1. cubic boron monoarsenide in F-43m, F substituting for As (F_As): DD-RSH-CAM distance from the F atom to its nearest neighbour, B (charge +1) 1.41 Å, displacement of the F atom from the lattice site (charge +1) 0.66 Å, distance from the F atom to its nearest neighbour, B (charge 0) 1.38 Å, displacement of the F atom from the lattice site (charge 0) 0.74 Å, distance from the F atom to its nearest neighbour, B (charge -1) 1.37 Å, displacement of the F atom from the lattice site (charge -1) 0.75 Å
2. h-boron nitride in P63/mmc, F substituting for N (F_N): HSE distance from the F atom to its nearest neighbour, B (charge +2) 1.63 Å, displacement of the F atom from the lattice site (charge +2) 0.01 Å, distance from the F atom to its nearest neighbour, B (charge 0) 1.34 Å, displacement of the F atom from the lattice site (charge 0) 1.48 Å, distance from the F atom to its nearest neighbour, B (charge -1) 1.33 Å, displacement of the F atom from the lattice site (charge -1) 1.69 Å